ωB97X-D3(BJ) gives the transition state of the gas-phase ligand exchange Sn(N(CH3)2)4 + BH3 → SnH(N(CH3)2)3 + BH2N(CH3)2 (singlet pathway) a breaking Sn–N bond length of 2.60 Å, a bond order (Mayer) of the Sn–N bond undergoing cleavage of 0.15, a breaking B–H bond length of 1.57 Å, a bond order (Mayer) of the B–H bond undergoing cleavage of 0.36, a r_Sn–H (forming bond) of 1.78 Å and a BO_Mayer(Sn–H) of the forming bond of 0.58.